NiZrF₇ (P2₁, no. 4)
functional: r²SCAN+U+rVV10
density: 4.33 g/cm³
energy above competing phases: 49 meV/atom

WRuIr₂Pt (C2/m, no. 12)
functional: DFT (r2SCAN)
density: 19.81 g/cm³
energy above competing phases: 26 meV/atom
states at Fermi level: 0.65 per eV per atom

Ti3S4F (P21/c)
functional: r²SCAN+rVV10
density: 3.34 g/cm³
energy above competing phases: 202 meV/atom
cohesive energy: 5.29 eV/atom

CaGeP (P4/nmm)
functional: DFT (r2SCAN)
density: 3.49 g/cm³
cohesive energy: 3.90 eV/atom
states at Fermi level: 0.25 per eV per atom

Ca₄Ni₁₀H₁₃ (P4/nmm, no. 129)
functional: DFT (r2SCAN)
density: 5.08 g/cm³
energy above competing phases: 34 meV/atom
cohesive energy: 3.51 eV/atom

Sm₂SiO₅ (C2/c, no. 15)
functional: DFT (r2SCAN)
density: 6.02 g/cm³
observed: Sm2SiO5 (P21/c): density = 6.36 g/cm³

AlTiN (P6₃/mmc, no. 194)
functional: DFT (r2SCAN)
density: 4.31 g/cm³
energy above competing phases: 229 meV/atom
cohesive energy: 5.54 eV/atom
states at Fermi level: 0.52 per eV per atom

La₂PtGe (P2₁/m, no. 11)
functional: DFT (r2SCAN)
density: 8.47 g/cm³
energy above competing phases: 36 meV/atom
cohesive energy: 5.45 eV/atom
states at Fermi level: 0.31 per eV per atom

Cu2TaAl (Cm)
functional: DFT (r2SCAN)
density: 10.07 g/cm³
energy above competing phases: 86 meV/atom
cohesive energy: 5.00 eV/atom
states at Fermi level: 0.51 per eV per atom

zincblende MnSb
functional: DFT (r2SCAN)
density: 4.92 g/cm³
energy above competing phases: 323 meV/atom
cohesive energy: 2.80 eV/atom
states at Fermi level: 0.36 per eV per atom
observed: MnSb (P63/mmc): density = 6.9 g/cm³

TiCo₅Bi (P3̄, no. 147)
functional: DFT (r2SCAN)
density: 9.08 g/cm³
energy above competing phases: 78 meV/atom
cohesive energy: 4.41 eV/atom
states at Fermi level: 0.57 per eV per atom

ZrNb₂Fe₅ (P6₃mc, no. 186)
functional: DFT (r2SCAN)
density: 7.96 g/cm³
energy above competing phases: 50 meV/atom
cohesive energy: 5.28 eV/atom
states at Fermi level: 0.78 per eV per atom

V2AgAl (P4/mmm)
functional: DFT (r2SCAN)
density: 6.51 g/cm³
cohesive energy: 4.04 eV/atom
states at Fermi level: 0.44 per eV per atom

SnWO₅ (P2₁/c, no. 14)
functional: r²SCAN+rVV10
density: 7.75 g/cm³
energy above competing phases: 45 meV/atom
cohesive energy: 5.85 eV/atom

Mo₃C₂H (P6̄2m, no. 189)
functional: DFT (r2SCAN)
density: 8.42 g/cm³
energy above competing phases: 368 meV/atom
cohesive energy: 5.54 eV/atom
states at Fermi level: 0.56 per eV per atom

GdScO3 (Pnma)
functional: DFT (r2SCAN)
density: 6.64 g/cm³
energy above competing phases: -6 meV/atom
cohesive energy: 7.11 eV/atom
observed: density = 6.638 g/cm³ (perovskite, from unit-cell volume)